With DFT (LDA), we obtain for rutile-structured TiO₂ with Ti-site Sn substitution (1 in 8 f.u.) (epitaxial (110) film, -2% misfit strain, C2/m phase, ideal rutile frame with a ≤ b) (remark: the same calculation in PBEsol on the r2SCAN+rVV10 structure missed its lab check) an ε∞,aa of 6.67, an optical dielectric constant along the b axis of 6.67 and a high-frequency dielectric constant along c of 7.81.